DFT results

formula & symmetry & theory & result \\
\hline
CaAs$_2$O$_6$ & P-31m & r²SCAN+SOC & SOC-induced valence-band spin splitting 0.00 meV; spin-splitting parameter α of the valence band 0.00 eV Å; conduction-band spin splitting Δ$_c$ 0.00 meV; k-linear conduction-band spin-splitting coefficient 0.00 eV Å \\
CsHICl & Pm & r²SCAN+SOC & SOC-induced valence-band spin splitting 0.00 meV; conduction-band spin splitting Δ$_c$ 0.00 meV \\